First-principles data

Formula, Symmetry, Functional, Shear modulus [GPa], Young modulus [GPa]
monoclinic copper titanium tantalum oxide (Cu3Ti2TaO8), P2/m, r²SCAN, 32, 89
ThGaSi, P-6m2, r²SCAN, 32, 86
cubic RbPoO3, Pm-3m, r²SCAN, 84, 207
rhombohedral Ti3Mo2C3N2, R-3m, r²SCAN, 179, 450
orthorhombic ordered Co2Ge0.5Si0.5, Pmn21, r²SCAN, 100, 261
LiIn2RuO6, R3, r²SCAN, 62, 162
tetragonal Fe3Co4Sn intermetallic, P4/mmm, r²SCAN, 101, 255
NiMo3Te4, P-1, r2SCAN+rVV10, 31, 79